{"compound": "clean TiN(100)", "system": "reaction [C6H6N]* + SiH3(NSi2H6) → NSi2H6* + [C6H6N]SiH3 at a full inhibitor layer of aniline (bound by aniline → C6H6N* + ½ H2; 4.5 per nm²), 1.78 nm² cell", "method": "r²SCAN+rVV10", "remark": "not checked against measurements; a higher saddle may lie on the way; other bonds change too; the top may be a constrained point on the way into the layer", "transition-state energy (relative to the separated reactants) [eV]": 2.48}